DFT results

According to r2SCAN, Zr₂CoAg₂ (I4/mmm) has a density of 8.43 g/cm³, a formation energy with respect to competing phases of 37 meV atom⁻¹, a cohesive energy of the solid of 4.51 eV/atom and a density of states at the Fermi level of 0.45 per eV per atom.
At the r2SCAN level, Cu₆Ga₄S₉ (P1) (nonmagnetic calculation) shows a formation energy per atom of -0.59 eV/atom.
According to r²SCAN+rVV10, Ca2MgSb2 (Pnma) has a formation energy per atom of -1.06 eV/atom.
At the PBE level, LaYReRu₃(0001) (P-3m1) (same orientation, cut at a different position) shows a specific surface energy of 1.57 J/m².